DFT results

We ran ωB97M-V//ωB97X-D3(BJ) on H⁺ fragment ion production via e⁻ + HfHCl$_{3}$ → HfCl$_{3}$ + H⁺ + 2e⁻ in the gas phase (remark: not checked against measurements) and found that its thermodynamic threshold (T = 0 K) is 16.73 eV. When electron-impact ion-pair formation from gas-phase MoF$_{2}$Cl giving MoFCl⁺ and F⁻ is calculated with CCSD(T)//ωB97X-D3(BJ) (remark: not checked against measurements), the thermodynamic threshold (T = 0 K) is 10.68 eV. We ran PBE0-D3(BJ)//ωB97X-D3(BJ) on the gas-phase dissociative electron attachment e⁻ + SiF3(StBu) → SiF2(StBu)⁻ + F (remark: not checked against measurements) and found that its thermodynamic threshold (T = 0 K) is 4.52 eV. When dissociative electron attachment to gas-phase Al(OSiH$_{3}$) giving Al⁻ + SiH$_{3}$O is calculated with PBE0-D3(BJ)//ωB97X-D3(BJ) (remark: not checked against measurements), the thermodynamic threshold (T = 0 K) is 5.18 eV. When the gas-phase ion-pair formation e⁻ + Hdmamp → dmamp⁺ (rearranged) + H⁻ + e⁻ (parent molecule: 1-dimethylamino-2-methyl-2-propanol, dmamp: 1-dimethylamino-2-methyl-2-propoxyl radical) is calculated with PBE0-D3(BJ)//ωB97X-D3(BJ) (remark: not checked against measurements), the thermodynamic threshold (T = 0 K) is 8.48 eV. We ran B2GP-PLYP-D3(BJ)//ωB97X-D3(BJ) on dissociative electron capture by gaseous TiI$_{2}$ to give TiI + I⁻ (remark: not checked against measurements) and found that its thermodynamic threshold (T = 0 K) is 0.80 eV. When electron-impact ion-pair formation from gas-phase CHCl giving CH⁺ and Cl⁻ is calculated with ωB97M-V//ωB97X-D3(BJ) (remark: not checked against measurements; a ground state's spin is unsure), the thermodynamic threshold (T = 0 K) is 11.18 eV. We ran ωB97M-V//ωB97X-D3(BJ) on gas-phase SF$_{5}$⁺ production via e⁻ + CF$_{3}$SF$_{5}$ → SF$_{5}$⁺ + CF$_{3}$ + 2e⁻ (parent molecule: trifluoromethylsulfur pentafluoride) (remark: not checked against measurements) and found that its thermodynamic threshold (T = 0 K) is 12.42 eV. When the gas-phase ion-pair formation e⁻ + IrMe(CO) → IrMe⁻ + CO⁺ + e⁻ is calculated with ωB97M-V//ωB97X-D3(BJ) (remark: not checked against measurements), the thermodynamic threshold (T = 0 K) is 15.12 eV. When the gas-phase ion-pair formation e⁻ + C2F5COF → CF2CF2CFO⁺ (rearranged) + F⁻ + e⁻ (parent molecule: pentafluoropropionyl fluoride) is calculated with ωB97M-V//ωB97X-D3(BJ) (remark: not checked against measurements), the thermodynamic threshold (T = 0 K) is 10.73 eV. We ran PBE0-D3(BJ)//ωB97X-D3(BJ) on the gas-phase dissociative electron attachment e⁻ + InCl(OiPr) → In(OiPr) + Cl⁻ (remark: not checked against measurements) and found that its thermodynamic threshold (T = 0 K) is -1.39 eV. When the gas-phase ion-pair formation e⁻ + SiMe4 → SiMe3⁺ + CH3⁻ + e⁻ is calculated with ωB97M-V//ωB97X-D3(BJ) (remark: not checked against measurements), the thermodynamic threshold (T = 0 K) is 10.02 eV. When the gas-phase dissociative electron attachment e⁻ + C3H8 → nPr⁻ + H (parent molecule: propane) is calculated with B2GP-PLYP-D3(BJ)//ωB97X-D3(BJ) (remark: not checked against measurements), the thermodynamic threshold (T = 0 K) is 4.34 eV. We ran r²SCAN-D4//ωB97X-D3(BJ) on the gas-phase dissociative electron attachment e⁻ + SnMe3(Me-amd) → SnMe2(Me-amd)⁻ (rearranged) + CH3 (Me-amd: N,N'-dimethylacetamidinato) (remark: not checked against measurements) and found that its thermodynamic threshold (T = 0 K) is 0.78 eV. We ran ωB97M-V//ωB97X-D3(BJ) on the gas-phase dissociative electron attachment e⁻ + Hf(NMe2)3(NEtMe) → Hf(NMe2)3⁻ + NEtMe (remark: not checked against measurements) and found that its thermodynamic threshold (T = 0 K) is 4.06 eV. When the gas-phase electron-impact dissociative ionization Ga(SH) + e⁻ → SH⁺ + Ga + 2e⁻ is calculated with CCSD(T)//ωB97X-D3(BJ) (remark: not checked against measurements), the thermodynamic threshold (T = 0 K) is 13.88 eV. We ran ωB97M-V//ωB97X-D3(BJ) on the gas-phase ion-pair formation e⁻ + GeMe(vinyl) → GeMe⁺ + C2H3⁻ + e⁻ (remark: not checked against measurements) and found that its thermodynamic threshold (T = 0 K) is 9.38 eV. We ran ωB97M-V//ωB97X-D3(BJ) on the gas-phase dissociative electron attachment e⁻ + ZrF3(NMe2) → ZrF2(NMe2) + F⁻ (remark: not checked against measurements) and found that its thermodynamic threshold (T = 0 K) is 3.33 eV. When the gas-phase reaction e + CrO(OH) → OH⁺ + CrO + 2e is calculated with r²SCAN-D4//ωB97X-D3(BJ) (remark: not checked against measurements), the thermodynamic threshold (T = 0 K) is 17.55 eV. We ran CCSD(T)//ωB97X-D3(BJ) on the gas-phase dissociative electron attachment e⁻ + GaH3(OMe2) → GaH2(OMe2)⁻ (as loosely held pieces) + H (remark: not checked against measurements) and found that its thermodynamic threshold (T = 0 K) is 2.69 eV. We ran B2GP-PLYP-D3(BJ)//ωB97X-D3(BJ) on the gas-phase dissociative ionization e⁻ + RuCp(SiH3)(CO) → Ru(SiH3)(CO)⁺ (rearranged) + Cp + 2 e⁻ (remark: not checked against measurements) and found that its thermodynamic threshold (T = 0 K) is 11.67 eV. We ran ωB97M-V//ωB97X-D3(BJ) on the gas-phase dissociative electron attachment e⁻ + BMe2(NHtBu) → BMe2⁻ + NHtBu (remark: not checked against measurements) and found that its thermodynamic threshold (T = 0 K) is 5.51 eV. We ran r²SCAN-D4//ωB97X-D3(BJ) on the gas-phase dissociative electron attachment e⁻ + ZnMeF → ZnF + CH3⁻ (remark: not checked against measurements) and found that its thermodynamic threshold (T = 0 K) is 3.20 eV. When the gas-phase ion-pair formation e⁻ + NbOCl3 → NbOCl2⁺ + Cl⁻ + e⁻ is calculated with ωB97M-V//ωB97X-D3(BJ) (remark: not checked against measurements), the thermodynamic threshold (T = 0 K) is 9.54 eV. We ran r²SCAN-D4//ωB97X-D3(BJ) on the gas-phase dissociative electron attachment e⁻ + SnMe(NMe2)2 → SnMe(NMe2) + NMe2⁻ (remark: not checked against measurements) and found that its thermodynamic threshold (T = 0 K) is 0.62 eV. When gas-phase negative ion formation via e⁻ + TaOCl$_{3}$ → TaCl$_{3}$⁻ + O is calculated with B2GP-PLYP-D3(BJ)//ωB97X-D3(BJ) (remark: not checked against measurements; a ground state's spin is unsure), the thermodynamic threshold (T = 0 K) is 7.08 eV. We ran r²SCAN-D4//ωB97X-D3(BJ) on the HfCl$_{3}$⁻ + SiCl$_{3}$ channel of dissociative attachment to Hf(SiCl$_{3}$)Cl$_{3}$ in the gas phase (remark: not checked against measurements) and found that its thermodynamic threshold (T = 0 K) is 1.48 eV. When dissociative electron capture by gaseous TeH(CF$_{3}$) to give Te(CF$_{3}$) + H⁻ is calculated with CCSD(T)//ωB97X-D3(BJ) (remark: not checked against measurements), the thermodynamic threshold (T = 0 K) is 2.02 eV. When the gas-phase dissociative electron attachment e⁻ + GeH3(NEtMe) → GeH2(NEtMe) + H⁻ is calculated with PBE0-D3(BJ)//ωB97X-D3(BJ) (remark: not checked against measurements), the thermodynamic threshold (T = 0 K) is 2.60 eV. When the gas-phase dissociative ionization e⁻ + GaMe(OEt) → GaMe + OEt⁺ (rearranged) + 2 e⁻ is calculated with PBE0-D3(BJ)//ωB97X-D3(BJ) (remark: not checked against measurements), the thermodynamic threshold (T = 0 K) is 8.61 eV. When Br⁺ fragment ion production via e⁻ + CF$_{2}$ClBr → CF$_{2}$Cl + Br⁺ + 2e⁻ in the gas phase is calculated with CCSD(T)//ωB97X-D3(BJ), the thermodynamic threshold (T = 0 K) is 14.42 eV. When the gas-phase dissociative electron attachment e⁻ + TeHPh → TeH + Ph⁻ is calculated with PBE0-D3(BJ)//ωB97X-D3(BJ) (remark: not checked against measurements), the thermodynamic threshold (T = 0 K) is 1.72 eV.